Simulation summary

* Mo$_{3}$Ru$_{4}$Al (Cmmm, No. 65): AM05 near-Fermi-level density of states (DOS, window half-width ≈ 0.2 eV) 0.643 states/eV per atom
* La$_{2}$PtAl$_{3}$ (R$\bar{3}$m, No. 166): MACE-MPA-0 (machine-learned potential) formation energy -0.7 eV per atom
* InB$_{2}$AlSb$_{4}$ (R3m, No. 160): DFT-PBEsol theoretical bandgap 0.0 eV
* InAl3SbAs3 (P3m1): DFT (r2SCAN) theoretical bandgap 0.8 eV
* GaAl$_{3}$BAs$_{5}$ (R3m, No. 160): DFT (r2SCAN) hole conductivity effective mass (directional harmonic mean) 0.180 mₑ
* Sc$_{2}$AsPSe$_{8}$ (P1, No. 1), on the lattice of Au2AsPSe8: HSE06+D3(BJ) theoretical E$_{g}$^dir 0.759 eV
* wurtzite MgSe (P63mc), +0.75% biaxial strain in the (11-20) plane: DFT (r2SCAN) lowest optical phonon frequency at Γ (imaginary shown as negative) 59.96 cm⁻¹, average electronic part of the relative permittivity 4.234, orientationally averaged refractive index in the long-wavelength limit 2.058; vs expt.: unstrained MgSe (phase not stated): refractive index = 2.42 (at 589 nm); unstrained MgSe (rock-salt, Fm-3m): electronic permittivity = 5.95
* wolframite-type ScTaO4 (P2/c), -3% uniaxial strain along [010], other dimensions held: DFT-PBEsol E(ε) − E(0) 8.416 meV/atom, tension-positive uniaxial stress -7.806 GPa
* Sn$_{2}$HfSiO$_{8}$ (Cmmm, No. 65): hybrid DFT (HSE06) theoretical bandgap 4.1 eV
* SbAlO$_{3}$ (Pm$\bar{3}$m, No. 221): DFT-PBEsol formation energy -1.9 eV per atom
* RuRhCdSn (F-43m), on the lattice of RuRhZnSn: HISS theoretical bandgap 0.0 eV
* AcHgO$_{6}$I (P312, No. 149), +3% biaxial strain in the (10-10) plane: DFT (r2SCAN) lattice parameter c 5.276 Å, density ρ 7.454 g/cc, mean NN distance 2.011 Å, shortest Ac–X distance (X in the first shell) 2.515 Å, longest Ac bond length in the first coordination shell 2.616 Å, ε$_{zz}$ (z normal to the (10$\bar{1}$0) plane) -3.333 %
* WTiSiGe (Pmm2): r2SCAN+rVV10 (remark: doubtful: it includes the strain energy of another functional's geometry) formation energy -0.2 eV per atom
* BaCaN4 (C2): DFT-PBEsol near-Fermi-level density of states (DOS, window half-width ≈ 0.2 eV) 0.457 states/eV per atom, arithmetic mean of the Voigt and Reuss shear moduli 29.55 GPa, E$_{VRH}$ 76.39 GPa, Poisson's ratio (Voigt–Reuss–Hill average) 0.292, isotropic aggregate V$_{P}$ 4.842 km s⁻¹, transverse sound velocity v$_{t}$ of the polycrystalline aggregate 2.623 km s⁻¹
* Ba$_{2}$CaNbO$_{6}$ (C2/m, No. 12): PET-MAD-S 1.6 (machine-learned potential) (remark: without LO-TO splitting) highest Γ-point phonon frequency 755 cm⁻¹
* Cs$_{2}$NaLiS$_{2}$ (P$\bar{4}$m2, No. 115): DFT-PBEsol density ρ 3.628 g/cc, mean NN distance 2.972 Å, a-axis lattice constant 4.623 Å, lattice parameter c 7.709 Å, mean distance d$_{avg}$ of the 9 nearest atoms from the Cs site 3.530 Å
* La$_{2}$Lu$_{2}$PSbBi$_{2}$ (P2/m, No. 10): PET-OMAD-S (machine-learned potential) mean atomic volume 30 Å³/atom
* TiW2TaSi4 (Pmm2): hybrid DFT (HSE06) (remark: doubtful: it includes the strain energy of another functional's geometry) formation energy -0.2 eV per atom
* Ta$_{2}$HfC$_{3}$ (Immm, No. 71): DFT (r2SCAN) mean atomic volume 11 Å³/atom
* rhombohedral Ni$_{3}$C, -1.2% biaxial strain in the (0001) plane: DFT-PBEsol lowest optical phonon frequency at Γ (imaginary shown as negative) 138.8 cm⁻¹
* Pb$_{3}$CdSe$_{4}$ (C2/m, No. 12), -2.25% biaxial strain in the (010) plane, other dimensions held: hybrid DFT (HSE06) (remark: doubtful: the k-points may have missed a band edge, or a crossing of bands) theoretical bandgap 1.2 eV
* CsRbCaThSe4 (No. 10): DFT-PBEsol formation energy -1.7 eV per atom
* ScBiO$_{4}$ (C2/c, No. 15): DFT-PBEsol hole conductivity effective mass (directional harmonic mean) 2.493 mₑ, arithmetic mean of the Voigt and Reuss shear moduli 52.66 GPa, E$_{VRH}$ 139.3 GPa, Poisson's ratio (Voigt–Reuss–Hill average) 0.323, isotropic aggregate V$_{P}$ 5.200 km s⁻¹
* SrPdH$_{4}$ (Immm, No. 71), +1.5% shear strain between [001] and [100]: PET-OMAD-S (machine-learned potential) (remark: without LO-TO splitting) highest Γ-point phonon frequency 1920 cm⁻¹